DFT results

Mg3AgAl3Si2 (P-62m) by r2SCAN → density 3.32 g/cm³, energy above competing phases 23 meV/atom, cohesive energy 3.22 eV/atom, states at Fermi level 0.27 per eV per atom
VO(OH)2 (Amm2) by r²SCAN+rVV10 → largest atomic moment 0.69 μB, magnetisation 0.00 T, lead of parallel spins over the best other order -9 meV per magnetic atom
CaPdP (P-6m2), wavelength: 633, thickness: 10 by r²SCAN, for the best-conducting or the mean polarisation → energy of the lowest plasmon for the best-conducting or the mean polarisation 3.75 eV, photon energy at which transitions between bands give an ε2 of 1 for the best-conducting or the mean polarisation 0.64 eV
In6PbTe2 (I4mm) by r2SCAN → net moment 0.00 μB/atom
AgTi2(AsO4)3 (R-3c) by r2SCAN → calculated Kane energy of the transition across the least direct gap 0.01 eV
BaAc2Te2Se (Immm) by r²SCAN+rVV10 → net moment 0.00 μB/atom
Pb2Nd2O7 (Fd-3m) by r2SCAN → shear modulus 74 GPa, Young's modulus 192 GPa
Sn2NBr (C2/c) by HSE06 → calculated band gap 0.75 eV